Simulation summary

With LAK ΔSCF on r2SCAN geometries, we obtain for an In atom (with a share of the trapped electrons; neighbours O at 2.16, 2.23, 2.32 and 2.39 Å; nearest metal Ga at 3.30 Å; 3.45 Å from the defect) at interstitial H (charge -1; as a hydroxyl; nearest metals Ga at 2.4 Å, Ga at 2.5 Å, Ga at 2.7 Å, In at 2.8 Å and Ga at 2.9 Å) in amorphous form of InGaZnO₄ (remark: not checked against measurements; a learned potential made the glass; it may ionize in a larger cell; metals trap two of the electrons, and in HSE06 such forms are almost never as stable as charge +1; without the cell's charged background, about 0.2 eV higher per unit of positive charge) a core-level In 3d binding-energy shift (relative to its element's mean in the defect-free film) of -1.15 eV.